Computed values

According to DFT-LDA, a neutral Rh-on-Pt antisite defect in orthorhombic Mg5Rh2Pt [#55] (32-atom cell) has a density of states within about 0.4 eV of the Fermi energy of 0.387 states/eV per atom. According to HSE06 hybrid DFT, the (100) face of monoclinic silicon [#11] (14.2 Å film, hydrogen-capped) has a film thickness t between the outermost non-hydrogen atom centers of 13.36 Å and a closest contact distance among atoms other than hydrogen of 2.313 Å. According to vdW-DF-C09, the (10-10) face of trigonal Y3IrAg2 [#164] (17.1 Å film) has an E_vac − E_F of 2.86 eV. At the HSE06 hybrid DFT level, a (110) surface slab of Fe4PtNi (about 8 Å thick (on the ordered crystal's own axes), with Co for the outermost Fe) shows a magnetic moment per atom of 1.91 Bohr magnetons per atom. According to HSE06 hybrid DFT, monoclinic Hg2ZnCd7S4Se6 [#8] has a calculated band gap of 1.20 eV. According to optB88-vdW, an Y dopant on a La site in tetragonal La2Rh4AgSb3 [#115] (1 in 8) has a density of states within about 0.4 eV of the Fermi energy of 0.619 states/eV per atom. At the OFR2 level, a Ta dopant on an Yb site (3-fold site) in orthorhombic Yb5Cu2Cd [#69] (1 in 20) (remark: doubtful) shows a density of states within about 0.4 eV of the Fermi energy of 0.682 states/eV per atom. According to HSE06 hybrid DFT, the (001) surface of NaSO4 [P-1] (17.3 Å film) has a calculated smallest direct gap of 6.755 eV.